The (111) facet of Mg8SiSn3 [Pm-3m] (film thickness 11.5 Å) was studied in GW (G0W0 from r2SCAN), where its calculated band gap Eg equals 0.81 eV.
Within TM, La2SbSe [R-3m] is found to have a calculated band gap Eg of 0.00 eV.
The (0001) facet of Sc4HfAl2 [R-3m] (film thickness 14.5 Å) was studied in DFT-HSE06, where its calculated band gap Eg equals 0.00 eV.
Ag5Cu3 [I4mm] was studied in DFT-HSE06, where its calculated band gap Eg equals 0.00 eV.
LaY2Ag3 [P4/mmm] was studied in DFT-PBEsol, where its calculated band gap Eg equals 0.00 eV.
The (001) facet of ScAu3 [Pmmn] (film thickness 5.0 Å) was studied in DFT-HSE06, where its calculated band gap Eg equals 0.00 eV.
Within WC, a (11-20) film of Mg4Pt2GaGe (about 11 Å thick (on the ordered crystal's own axes), with Cd for the outermost Mg) is found to have a calculated band gap Eg of 0.00 eV.
The (010) surface of B3NPAs [Cm] (8.9 Å film) was studied in optB88-vdW, where its calculated band gap Eg equals 1.25 eV.
Within PBEsol+D3, the (100) facet of Al3B2As5 [Imm2] (film thickness 7.4 Å) is found to have a calculated band gap Eg of 0.46 eV.
The (11-20) facet of La2LuScO6 [P3m1] (film thickness 7.4 Å) was studied in sX-LDA, where its calculated band gap Eg equals 4.00 eV.
Ta5RhPt4 [P4/mmm] was studied in DFT-HSE06, where its calculated band gap Eg equals 0.00 eV.
Ba2GeO4 [P21/m] was studied in DFT (LDA), where its calculated band gap Eg equals 3.77 eV.